Computed values

1. Si dangling bond (backed by two Si and one Ge) with added SH near the interface of HfO2/SiO2 on Si0.75Ge0.25(001) strained to Si, depth 0.5 Å in Si0.75Ge0.25 from interface 1, upper Si0.75Ge0.25(001)/SiO2 interface: DFT-r2SCAN (remark: one site in one model; the site was built around H, so may be tight; a lower structure may be missing; its depth differs with its charge; not checked against measurements) binding energy (positive if bound) relative to a free SH radical, charge 0 before and after 3.28 eV, E_b(SH) relative to the isolated SH radical, E_b > 0 if bound, E_F = E_V of Si0.75Ge0.25 3.28 eV, binding energy relative to an isolated SH radical (positive if bound), E_F at the middle of the Si0.75Ge0.25 gap 3.28 eV, SH dissociation energy to the free SH radical, Fermi level at the conduction-band edge of Si0.75Ge0.25 3.05 eV
2. Bi-doped 4H-SiC (P6₃mc, 1.56% of C sites substituted, 7.6×10²⁰ cm⁻³), ordered array of neutral impurities on hexagonal (h) sites, 4 nearest-neighbor Si, pure host's r2SCAN lattice, local symmetry 3m, spin-orbit coupling neglected: HSE06 on r²SCAN geometries (remark: this method missed its lab check; another form is close in energy, and other methods may prefer it) electron optical mass 0.433 mₑ, unscreened plasma energy ħω_p 1.55 eV
3. amorphous ZnSnO3 network, reaction Zn-O + H2O → Zn-OH + H-O of one molecule with one Zn-O bond, at one 1.98 Å bond picked for a low product, with the attacked Zn bonded to 5 O, and the leaving O to 2 Zn and 2 Sn at angles of 94°, 102° and 108° to the bond: r²SCAN+rVV10 (remark: this method missed its lab check on reaction energies; a learned potential made the glass; other bonds change too; the search is unsure in glasses with a metal; the attacked bond doesn't fully break) Δ_rG at 25 °C and gas partial pressures of 1 bar each 0.11 eV, Δ_rG at 400 °C and gas partial pressures of 1 bar each 0.78 eV, Δ_rG at 900 °C and gas partial pressures of 1 bar each 1.63 eV
4. gaseous c-C2H4O, name: ethylene oxide: binary-encounter-Bethe (BEB) theory on G0W0 levels//ωB97X-D3(BJ) (remark: not checked against measurements) 12 eV total electron ionisation (EI) cross-section 0.0868 Å², 15 eV total electron ionisation (EI) cross-section 0.596 Å², 20 eV total electron ionisation (EI) cross-section 1.88 Å², 30 eV total electron ionisation (EI) cross-section 4.10 Å², 50 eV total electron ionisation (EI) cross-section 6.14 Å², 70 eV total electron ionisation (EI) cross-section 6.72 Å²
5. antimony-doped diamond (Fd-3m, 1.56% of C sites substituted, 2.8×10²¹ cm⁻³), periodically doped with neutral impurities, r2SCAN cell parameters from before doping: DFT-r2SCAN mean stress-free linear lattice strain 1.713 %, linear lattice strain per unit dopant concentration 6.18 Å3
6. bare Au(111), ordered monolayer of the carboxylic acid C7H5F9O2 (R-COOH → RCOO* + ½ H2, R = 1H,1H,2H,2H-perfluorohexyl): BEEF-vdW on rev-vdW-DF2 geometries (remark: this kind of calculation missed its lab check; without the herringbone reconstruction) surface coverage that minimizes the energy per molecule (out of 2.29, 2.75 and 3.43) 3.43 molecules/nm²
7. amorphous In-Ga-Zn-O (In:Ga:Zn = 1:4:1), O atom (bonded to 1 In and 2 Zn; 3.63 Å from the defect) at an O vacancy holding two H (charge +2; as one H on metal and a hydroxyl; the missing O was bonded to 1 In, 1 Ga and 1 Zn; nearest metals Ga at 2.1 Å, Zn at 2.2 Å, In at 2.7 Å, Ga at 2.8 Å and Zn at 3.1 Å): DFT-r2SCAN (remark: such values missed their lab check; a learned potential made the glass) ¹⁷O C_Q 5.53 MHz, η (EFG) 0.62
8. pristine Cu(100) surface, reaction MoCl5 → MoCl4* + Cl* (dissociative adsorption), surface supercell of 1.01 nm²: r²SCAN+rVV10 (remark: not checked against measurements) adsorption energy of the reactant before it reacts (negative values mean binding) -4.45 eV, E_rxn (product vs. separated reactants) -4.91 eV
9. NH2 adsorbed on a hydroxylated MgO(111) surface with a bridging OH density of 13.1 nm⁻², intact molecule, surface coverage 1.09 nm^-2: HSE06-D3//r²SCAN+rVV10 (remark: not checked against measurements) adsorption energy E_ads (negative = exothermic) -0.30 eV
10. bond-breaking step that turns adsorbed RuH2 into adsorbed RuH plus hydrogen adatom on Al/Ru-terminated RuAl(110): RPBE//rev-vdW-DF2 (remark: this method puts whole depositions too far uphill) energy of reaction with all species adsorbed separately -0.28 eV
11. C adatom on the hollow site with a dangling bond and three Si back-bonds, near the SiO2 interface on polar 4H-SiC faces (model 3), 0.5 Å into the amorphous SiO2 from interface 1, the Si face, (0001), of 4H-SiC against SiO2, total charge 0, reaction: C-H → H in one of that atom's back bonds: RPBE (remark: one path at one site in one model; the same calculation in HSE06 missed its lab check) energy barrier from the initial state to the transition state 3.87 eV, backward barrier 0.17 eV, total-energy change from initial to final state 3.69 eV
12. reaction chd* → cyclo[CH2CHCHCHCHCH]* + H* on Ru(0001) precovered with 2.5 acac per nm², 1.59 nm² cell, acac: acetylacetonate, chd: 1,3-cyclohexadiene: harmonic transition-state theory on RPBE//rev-vdW-DF2 (remark: any barrier to entering the layer is left out; may be too fast, as any rise to the separated fragments isn't counted) log10 of the reactive sticking coefficient at 300 °C, neglecting site blocking by the layer -10.9
13. interstitial Sc in organosilicate glass (SiCOH) where methyl groups number one-third of the Si atoms, charge state q = +1, arithmetic mean over cells: DFT-r2SCAN (remark: the glass is a bond-switching model) Bader net charge q_B of Sc at the initial site of the migration path 2.05 e, net spin moment at the start of migration 0.0 μB, nearest-neighbour distance of Sc in the initial state of migration 1.88 Å, strain energy of the amorphous host at the initial state of the hop 8.90 eV
14. AlN(10-10) fully covered with Al–NH2 and N–H groups (one adsorbate per top-layer Al or N), band of the bend of NH bonded to three Al (the 2nd highest in wavenumber of 4 such; one mode per cell) at the reacting site after the step N-H* + HfCl4 → N-HfCl3* + HCl, simulation cell of 0.9 nm²: DFT-PBEsol (remark: not checked against measurements; the product may have lower forms) out-of-plane IR intensity per cell 3.9 km/mol
15. diamond cubic Si, zinc–chromium defect pair (Zn_Si–Cr_i), overall spin moment 3 μB when the defect charge is +1, 4 μB when it is 0: DFT-r2SCAN (remark: this method missed its lab check) transition level ε(+/0) measured from the VBM 0.29 eV, transition level ε(+/0) measured down from the CBM 0.48 eV
16. cubic ScAl [#221], vacancy-mediated migration of magnesium, occupying the Sc lattice site, associated with a missing Sc atom: PBEsol on r²SCAN geometries (remark: not checked against measurements) vacancy–solute binding energy, positive for attraction 0.04 eV
17. β-Si3N4 [P63/m], Al on Si's site next to Mg on Si's site, in its lowest form at each charge: DD-r²SCAN (remark: the pair may not be bound; not checked against measurements) transition level ε(−/2−) measured from the VBM 1.66 eV, linear pressure coefficient of ε(-1/-2) − E_VBM 23 meV/GPa, pressure coefficient of the depth of the (-1/-2) charge transition level below the conduction band edge -9 meV/GPa
18. amorphous In-Zn oxide (In:Zn = 2:1), O atom (neighbours In at 2.06 Å (which has 5 O), In at 2.09 Å (6 O), In at 2.15 Å (6 O)), defect-free, quenched sample 7: LAK ΔSCF on r²SCAN geometries (remark: not checked against measurements; a learned potential made the glass) O 1s core-level binding energy shift relative to the O average in the defect-free film -0.13 eV
19. monoclinic HfO2 [P21/c], interstitial As, charge +3: DFT-PBEsol d(As–O) for the 4th nearest O atom 2.41 Å, spring constant along the line from arsenic to the 4th closest oxygen atom -0.6 eV/Å², minimum arsenic–hafnium separation r_min 2.46 Å, k_stretch(As–Hf) for the nearest Hf 17.0 eV/Å²
20. reaction of [Ir(H2O)6]³⁺ with C3H4N2 in water to yield [Ir(C3H4N2)(H2O)5]³⁺ and H2O, ligand, in any protonation state: pyrazole: ωB97M-V/SMD//B3LYP-D4 with 12 explicit outer waters (remark: this method missed its lab check; the method's mean absolute error on like measurements is 2.5 log units) log stability constant (log₁₀ K) at 25 °C 10.1, standard Gibbs free energy of reaction at 25 °C -57.4 kJ/mol
21. added Ni atom in a-GeSe, charge q = +1, E_F − E_VBM = E_g/2, mean of the per-cell minimum-energy sites: DD-PBE0 on r²SCAN geometries (remark: not checked against measurements; a learned potential made the glass; charge or spin leaves the guest in some cells) solution energy relative to a free Ni atom -4.33 eV
22. amorphous oxide of Ga and Zn in the atomic ratio 5:1, O atom (bonded to 2 Ga and 1 Zn; 3.74 Å from the defect) at an O vacancy holding one H (charge -1; as H on metal; the missing O was bonded to 3 Ga; nearest metals Ga at 1.9 Å, Ga at 2.0 Å, Ga at 2.5 Å, Ga at 2.9 Å and Zn at 3.0 Å): DFT-r2SCAN (remark: such values missed their lab check; a learned potential made the glass; metals trap two of the electrons; includes a lasting rearrangement of the glass) ¹⁷O C_Q 4.55 MHz, η (EFG) 0.71
23. In+Gd co-substituted AlN in the zinc blende structure (cation site fractions: In 8.33%, Gd 8.33%), unstressed, disorder represented by a single Al40In4Gd4N48 quasirandom cell: r²SCAN+rVV10 effective coordination number of nitrogen 3.7, mean bond distance of N to its bonded neighbours 1.922 Å
24. amorphous In-Ga-Zn-O (In:Ga:Zn = 1:3:6), In atom (neighbours O at 2.06, 2.07, 2.15, 2.17 and 2.62 Å; nearest metal Ga at 2.93 Å; 2.51 Å from the defect) at an O vacancy (charge +2; the missing O was bonded to 1 In, 1 Ga and 2 Zn; nearest metals Ga at 2.2 Å, Zn at 2.2 Å, Zn at 2.3 Å, In at 2.5 Å and Zn at 2.9 Å): r²SCAN ΔSCF (remark: not checked against measurements; a learned potential made the glass; without the cell's charged background, about 0.2 eV higher per unit of positive charge) In 3d core-level binding energy shift relative to the In average in the defect-free film 0.66 eV
25. reaction Ni(tmeda)Cl2* + B* → Ni(tmeda)Cl* + BCl* on Ni(111), tmeda: tetramethylethylenediamine: optB88-vdW//rev-vdW-DF2 (remark: this method puts whole depositions too far uphill) energy of reaction with all species adsorbed separately -1.58 eV
26. aqueous-phase reaction of OH⁻ with SiF3-SiH2F (Si cluster model) that breaks the Si-Si bond, 3 added explicit waters, c(etchant) = 1 mol/L, along the associative path: r²SCAN-D4/SMD//B3LYP-D4 (remark: this method missed its lab check) largest free energy barrier at 25 °C measured from the reactants or any preceding minimum 76.9 kJ/mol, log10 of the Eyring rate constant per bond (s⁻¹) at 25 °C and 1 M etchant -0.7
27. Pca2₁ ZrO2 with 6.25% In on cation sites, compensated by vacancies on 1.56% of O sites, (001) film, 0% biaxial strain, Zr30In2O63 SQS cell, homogeneous polarization switching with polar and spacer layers interchanged: HSE06 on r²SCAN+rVV10 geometries theoretical E_g (at the transition state) 5.12 eV
28. gas-phase reaction Hf(SiMe3)(OMe)3 → Hf(OMe)3 + SiMe3: PBE0-D3(BJ) (remark: not checked against measurements) reaction entropy at 298 K and 1 bar 180 J/(mol K)
29. GeH4 oxidative addition at the iridium center of Ir(acac)(CO)2 yielding IrH(GeH3)(acac)(CO)2 in the gas phase, acac: acetylacetonate: transition-state theory with Eckart tunneling on PBE0-D3(BJ)//ωB97X-D3(BJ) (remark: the same calculation in ωB97M-V missed its lab check on rates; may be far slower at low pressure) log10 of the high-pressure-limit rate constant (cm³ molecule⁻¹ s⁻¹) at 100 °C -22.8, log10 of the high-pressure-limit rate constant (cm³ molecule⁻¹ s⁻¹) at 200 °C -20.8, log10 of the high-pressure-limit rate constant (cm³ molecule⁻¹ s⁻¹) at 300 °C -19.5, log10 of the high-pressure-limit rate constant (cm³ molecule⁻¹ s⁻¹) at 400 °C -18.5
30. SiH2Cl on the Si-terminated CoSi2(111) surface bearing 0.7 1,4-diisopropyl-1,4-diazabutadiene ligands per nm², 1.49 nm² cell, iPr-dad: 1,4-diisopropyl-1,4-diazabutadiene: rev-vdW-DF2 (remark: this method missed its lab check on clean surfaces; the clean surface's cell may differ in width) change in E_ads with respect to the pristine surface (positive = less strongly bound) -0.16 eV
31. GaSb (110) surface, otherwise clean, reaction Al(CH3)2* → AlCH3* + CH3(g) (desorption of a radical) at a surface Sb atom, surface supercell of 1.58 nm²: r²SCAN+rVV10 length of the Al-C bond before it breaks 1.95 Å
32. CuAl2(001) (θ phase, Al termination) with Nb on one top-plane Al site, Nb moves off-site on relaxation: r²SCAN+rVV10 on rescaled rev-vdW-DF2 geometries (remark: the same calculation in rev-vdW-DF2 missed its lab check on pure metals) Nb_Al defect formation energy with chemical potentials from solid Nb and solid Al 0.64 eV, E_segr from a like site at 4.7 Å depth to this site (negative if exothermic) 0.53 eV